Crystal; Case; Functional; Remark; Result
HCOOH(ads) → COOH(ads) + H(ads) on Mo(110) at a Cl precoverage of 5.3 nm⁻²; lateral cell area: 1.12 nm²; harmonic transition-state theory on optB88-vdW//rev-vdW-DF2; "the same calculation in rev-vdW-DF2 missed its lab check on clean surfaces' barriers; the barrier may be too high, as the path starts above the reactants' lowest state; the layer rearranges into a higher form than its reference, and a lower one may exist; any barrier to entering the layer is left out"; common logarithm of the reaction probability per surface collision from the gas phase at 300 °C, layer blocking not included 0.0
reaction AlH3(N(CH3)3)* → AlH2(N(CH3)3)* + H* on Al/Sc-terminated Al3Sc(111) precovered with 10.3 Sc per nm²; lateral cell area: 1.16 nm²; harmonic transition-state theory on rev-vdW-DF2; "this method missed its lab check on clean surfaces' barriers; the saddle has no imaginary mode on a rigid slab; may be too fast, as any rise to the separated fragments isn't counted"; reactive sticking coefficient at 300 °C (log10) 0.0
O₂_ads → 2 O_ads on Ru(0001) (preadsorbed acac, 2.5 nm⁻²); 1.59 nm² cell, acac: acetylacetonate; harmonic transition-state theory on r2SCAN+rVV10//rev-vdW-DF2; "the same calculation in rev-vdW-DF2 missed its lab check on clean surfaces' barriers; the barrier may be far too high, as the top wasn't joined to the reactant; any barrier to entering the layer is left out; no saddle, as the path falls straight to the products"; common logarithm of the reaction probability per surface collision from the gas phase at 300 °C, layer blocking not included 0.0
AlH(CH₃)F(ads) → AlHF(ads) + CH₃(ads) on mixed-terminated (Al/Ir) IrAl(110); -; harmonic transition-state theory on rev-vdW-DF2; this method missed its lab check on barriers; reactive sticking coefficient at 300 °C (log10) 0.0
SiClI₃* -> SiI₃* + Cl* on PtSi(011) with Si termination, in the b < a < c setting; -; harmonic transition-state theory on r2SCAN+rVV10//rev-vdW-DF2; "the same calculation in rev-vdW-DF2 missed its lab check on barriers; the path may rise further; it probably has a faster way to split; only an estimate, as no saddle converged"; reactive sticking coefficient at 300 °C (log10) 0.0
SiH₂I₂* → SiH₂I* + I* on Si-terminated tetragonal MoSi₂(112) with 16.9 preadsorbed Si atoms/nm²; lateral cell area: 1.24 nm²; harmonic transition-state theory on RPBE//rev-vdW-DF2; "the layer has a lower arrangement that the search missed; the surface itself rearranges; counts from the reactant's rearranged layer"; reactive sticking coefficient at 300 °C (log10) -10.3
O-O bond scission in adsorbed O₂ to give 2 O* on Ir(111) precovered by 5.8 O nm⁻²; lateral cell area: 1.03 nm²; harmonic transition-state theory on rev-vdW-DF2; "this method missed its lab check on clean surfaces' barriers; any barrier to entering the layer is left out"; common logarithm of the reaction probability per surface collision from the gas phase at 300 °C, layer blocking not included 0.0
surface reaction HCN_ads → CH_ads + N_ads on Rh(111) with 2.0 × 10¹⁴ cm⁻² of preadsorbed CN; lateral cell area: 1.01 nm²; harmonic transition-state theory on RPBE//rev-vdW-DF2; any barrier to entering the layer is left out; common logarithm of the reaction probability per surface collision from the gas phase at 300 °C, layer blocking not included -5.4